Calculated properties

Crystal, Space group, Case, Theory, Result
δ-Ni3Nb (100), -, 8.4 Å thick film, DFT-r2SCAN, E_vac − E_F 4.77 eV
AlSc3N4 (11-20), R-3m, 7.8 Å thick film, DFT-HSE06, theoretical minimum direct band gap 1.327 eV
GaIn2Sb3, P3m1, -, DFT (LDA), density of electronic states g(E) within roughly 0.4 eV on either side of the Fermi level 0.068 states/eV per atom
Na4HF3, Pm-3m, -, GW (G0W0@PBE), theoretical E_g 8.96 eV